DFT results

PET-MAD-S 1.6 (machine-learned potential) predicts that GaInNa2S4 [I-42m] has a compression modulus of 43 GPa.

PET-MAD-S 1.6 (machine-learned potential) predicts that Nb4C3N [P4/mmm] has a compression modulus of 243 GPa.

PET-OMAD-S (machine-learned potential) gives TiMo2AlN4 [P3m1] a compression modulus of 223 GPa.

DFT (PBEsol) predicts that CoIrSrB2 [I-4m2] has a compression modulus of 105 GPa.

DFT (PBEsol) predicts that Mg6CaSr2N6 [P-31m] has a compression modulus of 102 GPa.

DFT (PBEsol) gives AuK5O2S [P4/mmm] a compression modulus of 28 GPa.

DFT (PBEsol) predicts that Cd4La3CaSi4 [C2/m] has a compression modulus of 64 GPa.

DFT (PBEsol) gives Mo4N3 [Cmmm] a compression modulus of 355 GPa.

hybrid DFT (HSE06) predicts that Ba2Zn2SiIn [P-6m2] has a compression modulus of 37 GPa.

DFT (PBEsol) gives LuSr2SbO6 [C2/m] a compression modulus of 147 GPa.

EAM (force field) gives CuPt4 [I4/m] a compression modulus of 273 GPa.

PBEsol+D3 gives Ga2TeSe [R3m] a compression modulus of 34 GPa.

DFT (PBEsol) predicts that ScCd2NaSe3S [Cm] has a compression modulus of 42 GPa.

PET-OMAD-S (machine-learned potential) gives BiHgBa2Sb [P21/m] a compression modulus of 29 GPa.

DFT (PBEsol) predicts that NiCo3Cr [Cm] (remark: doubtful) has a compression modulus of 235 GPa.

DFT (PBEsol) gives AlScBi2O6 [R3] a compression modulus of 124 GPa.